{"compound": "H interstitial in amorphous InGaZnO4 (cooling rate 3 K/ps)", "system": "168-atom sample no. 5", "method": "r2SCAN", "remark": "a learned potential made the glass; not checked against measurements; the RPA puts such levels lower in energy", "(+1/-1) transition level below the conduction band minimum (most stable site for each charge state, hydride only for charge -1) [eV]": -0.92, "trap depth below E_C of the (+1/-1) level, with the energetically preferred site taken for each charge [eV]": -0.85}
{"compound": "substitutional nitrogen impurity (N_O) in an amorphous oxide of In and Ga in the atomic ratio 1:2", "system": "at an O site originally bonded to Ga at 1.89 Å, Ga at 2.10 Å, In at 2.21 Å, In at 2.24 Å", "method": "r2SCAN", "remark": "a learned potential made the glass; not checked against measurements, and a related check on crystals missed; the RPA puts such levels lower in energy; one site in one model", "trap depth E_c − E_t (+1/-1) [eV]": 0.65}